{"compound": "bare ruthenium(0001)", "system": "full inhibitor layer of (tert-butyl)(dimethylamino)dimethylsilane (bound by SiMe2(tBu)(NMe2) → SiC8H20N* + ½ H2), 1.57 nm² cell, 1.9 molecules per nm²", "method": "r2SCAN+rVV10", "mean C-Ru bond length to the surface [Å]": 2.25, "mean N-Ru bond length to the surface [Å]": 2.37, "average total Bader charge of the largest chemisorbed fragment of a molecule [e]": -0.38, "change in surface dipole moment per simulation cell from the uninhibited surface (positive when its positive end faces outward) [e Å]": 1.79}